DFT results

formula, symmetry, system, method, remark, result
gaseous Rh(acac)2, -, name: bis(acetylacetonato)rhodium, B2GP-PLYP-D3(BJ)//ωB97X-D3(BJ), not checked against measurements; a ground state's spin is unsure, adiabatic IP 7.35 eV
rhombohedral GeTe, -, Ta dopant on a Ge site, DD-RSH-CAM, "spin-orbit coupling matters here, and is left out; less sure for a partly filled d or f shell; this method missed its lab check", (+/0) level relative to the valence band maximum 0.19 eV; (+/0) level's depth below the conduction band minimum 0.36 eV
6.25 cat.% La + 3.12 cat.% Si co-doped tetragonal Hf0.5Zr0.5O2 (P42/nmc) with compensating O vacancies on 1.56% of O sites, -, "no applied stress, one SQS realization with cell contents Zr15Hf14La2SiO63", PBEsol, not checked against measurements, computed band gap Eg (counting any defect levels) 4.1 eV
tetragonal P42/nmc ZrO2 with Sm substituting 12.5% of the cation sites and charge-compensating vacancies on 3.12% of the O sites, -, "no applied stress, one SQS realization with cell contents Zr28Sm4O62", r2SCAN+rVV10, -, ρ 6.274 g/cc
α-Ga2O3, R-3c, "Zr on Ga's site, charge +1, no free-carrier scattering, averaged over directions", r2SCAN + T-matrix and Boltzmann transport, this method missed its lab check on dopants that give free carriers; the defect's scattering is probably a little low, "kL (300 K, defect conc. 1e17 cm⁻³) 16.3 W m-1 K-1; κ_lat(300 K) at a defect concentration of 1×10¹⁸ cm⁻³ 16.3 W m-1 K-1; lattice thermal conductivity at 300 K for a defect concentration of 1 × 10¹⁹ cm⁻³ 16.2 W m-1 K-1; lattice thermal conductivity (LTC) with 1 × 10^20 defects/cm^3 at T = 300 K 15.1 W m-1 K-1; lattice thermal conductivity κL (300 K, 1e21 defects/cm³) 10.9 W m-1 K-1"
gaseous RuCl4, -, name: ruthenium tetrachloride, PBE0-D3(BJ)//ωB97X-D3(BJ), not checked against measurements, E(neutral) − E(anion) at the anion's equilibrium geometry 4.58 eV
AlH3(N(CH3)3) adsorbed on Al-terminated θ-CuAl2(001) precovered with 1.1 acac per nm², -, "1.83 nm² cell, acac: acetylacetonate", rev-vdW-DF2, this method missed its lab check on clean surfaces, adsorbate binding energy (negative = attractive) -1.65 eV
clean Si(001)-2×1 with one P atom just underneath the site, -, "reaction BH3(g) → BH2* + H* (dissociative adsorption) at the two atoms of one dimer (bare Si and bare Si), periodic surface cell, 2.36 nm²", r2SCAN+rVV10, -, ZPE(product) − ZPE(separated reactants) 0.08 eV
"SiO2(101) (α-cristobalite, 4.9 NH2/nm²)", -, "band of the antisymmetric Si-N stretch of NH bonded to two Si (one mode per cell) at the reacting site after the step N-H* + SiMe3(NMe2) → N-SiMe3* + HNMe2, supercell cross-section 1.6 nm²", rev-vdW-DF2, not checked against measurements; one of several forms of this termination; the product may have lower forms, IR intensity per cell with the field normal to the surface 130 km/mol
monoclinic β-Ga2O3 (C2/m) with 2.78% of the O atoms replaced by F (1.6×10²¹ cm⁻³), -, "periodically repeated neutral dopants, site with 3 Ga neighbors (1 tetrahedrally coordinated), r2SCAN lattice constants of the pristine host, site symmetry m, no SOC", TASK on r2SCAN geometries, "not checked against measurements; another form is close in energy, and other methods may prefer it", "relative band velocity at EF (doped/undoped, with the dopant-array band-folding correction) 1; spectral weight of the unfolded band at the Fermi surface 98 %; F band character at EF 1.1 %; percentage contribution of the replaced atom to the undoped band at the Fermi level 1.4 %"
"In-Ga-Zn oxide (amorphous, 1:1:2 metal atomic ratio)", -, "O atom (bonded to 2 In and 2 Zn; 2.80 Å from the defect) at an O vacancy (charge +2; the missing O was bonded to 1 In, 1 Ga and 2 Zn; nearest metals Zn at 2.4 Å, Zn at 2.4 Å, Ga at 2.6 Å, Zn at 3.3 Å and Ga at 3.4 Å)", r2SCAN, "such values missed their lab check; a learned potential made the glass; includes a lasting rearrangement of the glass; the sign means little, as η is near 1", ¹⁷O quadrupole coupling constant (C_Q) -1.30 MHz; asymmetry ηQ of the quadrupole coupling tensor 0.90
defect complex of Sn_Ga and H near the interface of amorphous SiO2 on amorphous InGaZnO4, -, 0.2 angstroms inside the InGaZnO4 (amorphous) from interface 1, r2SCAN, one site in one model; not checked against measurements, "hydrogen binding energy (positive when bound, relative to the free atom) for EF at the top of the valence band of amorphous InGaZnO4 4.37 eV; hydrogen binding energy (positive when bound, relative to the free atom) for a midgap Fermi level in amorphous InGaZnO4 3.61 eV; dissociation energy for release of a free H atom, EF = E_CBM of a-InGaZnO4 2.86 eV"
gaseous GaMe(NMe2)2⁻, -, "doublet, anion of: bis(dimethylamido)(methyl)gallium", ωB97X-D3(BJ), the ion is at best metastable, vibrational zero-point energy 5.371 eV
clean (0001) facet of Ru, -, "reaction [C2H3O2]* + Ru(dmpd)2 → dmpd* + [C2H3O2]Ru(dmpd)* (Ru(dmpd)2 = bis(2,4-dimethylpentadienyl)ruthenium) at a full inhibitor layer of acetic acid (bound by AcOH → C2H3O2* + ½ H2; 7.6 per nm²), less one molecule per cell,, simulation cell cross-section 1.57 nm²", r2SCAN+rVV10, "not checked against measurements; from a constrained structure, not a true saddle", transition-state energy relative to the separated reactants 4.85 eV; activation energy from the adsorbed state 5.45 eV
aqueous half-reaction [SnCl(H2O)5]³⁺ + 2 e⁻ ⇌ [SnCl(H2O)3]⁺ + 2 H2O, -, -, DLPNO-CCSD(T)/CBS//B3LYP-D4 plus ωB97M-V/SMD solvation with no outer waters and a literature proton hydration energy, the same calculation in ωB97M-V/SMD missed its lab check; the method's mean absolute error on like measurements is 0.29 V, standard reduction potential vs. SHE 1.11 V
amorphous gallium zinc oxide with an atomic Ga:Zn ratio of 2:1, -, "H atom (neighbours Zn at 1.75 Å (which has 3 O), Ga at 1.76 Å (3 O); nearest O at 2.45 and 2.50 Å) at an O vacancy holding one H (charge -1; as H on metal; the missing O was bonded to 2 Ga and 2 Zn; nearest metals Ga at 1.1 Å, Ga at 1.7 Å, Zn at 2.5 Å, Ga at 3.2 Å and Zn at 3.4 Å)", r2SCAN, "such values missed their lab check, which had only other elements; a learned potential made the glass; metals trap two of the electrons, and in HSE06 such forms are almost never as stable as charge +1; includes a lasting rearrangement of the glass", ²H quadrupolar coupling constant (C_Q) 0.049 MHz; asymmetry ηQ of the quadrupole coupling tensor 0.58